DFT results

crystal; space group; method; ΔHf [eV per atom]
Pd2Cd5Au; Cmmm; PET-MAD-S 1.6 (machine-learned potential); -0.28
tetragonal MgZn₂S₂Se; I4̄m2, no. 119; PET-MAD-S 1.6 (machine-learned potential); -1.18
rhombohedral SrSnSe₂; R3̄m, no. 166; PET-OMAD-S (machine-learned potential); -1.22
tetragonal MoRu₂Co; P4/mmm, no. 123; MS2; 0.02
Mg3SSe2; Immm; DFT (LDA); -1.38
monoclinic ordered SrSi₀.₅Ge₀.₅O₃; P2₁, no. 4; DFT (PBEsol); -2.69
Hf3Pd3Cu2AuIn3; Imm2; PET-OMAD-S (machine-learned potential); -0.50
tetragonal KCl₂; I4/mmm, no. 139; PBEsol+D3(BJ); -1.67